First-principles data

Crystal; Space group; Case; Method; Remark; Result
the aqueous cleavage of the Si-O bond of Si(OSiH3)(CH3)2-OSiH3 (a cluster model of a low-k organosilicate) by HF2⁻ with NH4⁺; -; 3 further explicit waters, etchant at 1 mol/L, its parts already together, associative path; ωB97M-V/C-PCM//B3LYP-D4; this method missed its lab check; "Gibbs energy barrier at 25 °C (largest rise from the reactants or any minimum reached first) 87.2 kJ/mol; log10 of the Eyring rate per bond in s⁻¹ (25 °C, 1 mol/L of preassociated etchant) -2.5"
β-Si3N4(0001) with 6.0 × 10¹⁴ NH2/cm² and 6.0 × 10¹⁴ NH/cm²; -; "etch step (*N)2(*NH)SnF + HCl(g) → (*N)2SnClF···*NH2 (HCl adding across the Sn-N back bond (to *NH); Sn in place of the reacting Si atom), 1.50 nm² cell"; HSE06-D3(BJ)//r2SCAN+rVV10; -; "theoretical gap of the thin slab with its surface states (before the step) 4.30 eV; highest occupied level of the slab (before the step, relative to vacuum) -5.15 eV; lowest unoccupied level of the slab (before the step, relative to vacuum) -0.85 eV; theoretical gap of the thin slab with its surface states (after the step, with any gaseous product gone) 4.10 eV; highest occupied level of the slab (after the step, with any gaseous product gone, relative to vacuum) -5.53 eV; lowest unoccupied level of the slab (after the step, with any gaseous product gone, relative to vacuum) -1.44 eV"
Co substituted on the Al sublattice at the Al-terminated θ-CuAl2(001) ‖ TiN(001) coincidence interface; -; one solute atom per 0.72 nm², matched at 1:4 surface cells, rotated by 0°, TiN strained by 0.3% and 0.3%; DFT-r2SCAN; "not checked against measurements; an idealized interface, with no sites tried inside the TiN"; segregation energy from a substitutional site in bulk CuAl2 (negative if bound) (most stable site) -0.77 eV
aqueous Sn(OH)F2-OSn(OH)3 + H2O2 reaction (Sn–O cleaved, etchant O–O bond preserved, SnO2 cluster model); -; 3 further explicit waters, etchant at 1 mol/L, a path on which the metal first binds the new group; LC-ωPBE-D3(BJ)/SMD//B3LYP-D4; "this method missed its lab check; the change with temperature is unreliable; rough, as its top isn't a saddle; the metal has fewer neighbors than in many solids, so may react far more easily than its film; the metal may hold too few waters; ωB97M-V's barriers on metals are below measured ones; forms with a further bridge, which can be much lower, were left out"; log10 of the Eyring rate per bond in s⁻¹ (80 °C, 1 mol/L of etchant) 4.0
α-Al2O3; -; nearest-neighbor Zr_{Al}–Zr_{Al} pair, charge 0, atom: Zr with 6 O at 2.07 to 2.17 Å and 1 Zr at 2.61 Å, part of the defect; PBEsol ΔSCF on r2SCAN geometries; "such values missed their lab check, which had only other elements; the ground state's spin is unsure; less sure, as charge may have moved towards the hole"; core-level Zr 3d binding-energy shift (relative to Zr on Al's site at charge +1) -2.99 eV
excess Ti atom in non-crystalline HfO2; -; mean over cells' lowest sites; HSE06 on r2SCAN geometries; "not checked against measurements; a learned potential made the glass; an electronic state is unsure; this method may prefer other sites; charge or spin leaves the guest in some cells"; transition level above valence band (+1/0) 4.57 eV
Al2SbAs; P-4m2; H on As's site, an ordered alloy; DFT-HSE06; "spin-orbit coupling matters here, and is left out; a lower state may be missing"; "transition level above valence band (+2/0) 0.41 eV; transition level below conduction band (+2/0) 0.93 eV"
HfC; Fm-3m; dissolved Ti, rich limits set by the pure elements or spontaneous vacancies, ignoring other compounds; DFT-r2SCAN; not checked against measurements; "equilibrium activation energy of diffusion as an interstitial, from its most stable site (Hf-rich) 9.16 eV; equilibrium activation energy of diffusion as an interstitial, from its most stable site (C-rich) 10.60 eV"
adsorbed AlH3(N(CH3)3) on IrAl(110) with mixed Al/Ir termination and a precoverage of 2.9 CH2CHCH2 per nm²; -; 1.02 nm² cell; rev-vdW-DF2; a bond is so stretched that an adsorbate may be little more than its pieces; "shortest bond from adsorbate Al to surface Ir 2.48 Å; shortest bond from adsorbate Al to surface Al 2.72 Å; shortest bond from adsorbate H to surface Ir 1.65 Å; Al-N bond length within the adsorbate 2.08 Å; longest C-N bond length within the adsorbate 1.49 Å; longest Al-H bond length within the adsorbate 2.01 Å"
amorphous ternary oxide containing gallium and zinc in a mole ratio of 1 to 2; -; "Zn atom (bonded to 4 O; 3.56 Å from the defect) at interstitial H (charge -1; as H on metal; nearest metals Zn at 1.6 Å, Zn at 1.6 Å, Ga at 3.0 Å, Zn at 3.5 Å and Zn at 3.6 Å)"; DFT-r2SCAN; "not checked against measurements; a learned potential made the glass; usually not the lowest form at this charge; includes a lasting rearrangement of the glass; without the cell's charged background, about 0.2 eV higher per unit of positive charge; with the core hole its sign may differ"; "initial-state Zn 1s binding-energy shift (relative to its element's mean in the defect-free film) -0.57 eV; initial-state Zn 1s binding-energy shift (relative to the same atom without the defect) -0.01 eV"
Ta(CH3O)5(NH)* → Ta(CH3O)4(NH)* + CH3O* on TaN(10-11) (ε phase, N-term.); -; -; RPBE//rev-vdW-DF2; this method puts whole depositions too far uphill; reaction energy (each species adsorbed separately) -1.12 eV
gas-phase conversion of SnCl4 to Sn(CH3CH2O)Cl3 via protonolysis by CH3CH2OH with release of HCl; -; -; ωB97M-V//ωB97X-D3(BJ); -; "Eckart tunneling factor at the highest transition state (100 °C) 1; Eckart tunneling factor at the highest transition state (200 °C) 1; Eckart tunneling factor at the highest transition state (300 °C) 1; Eckart tunneling factor at the highest transition state (400 °C) 1"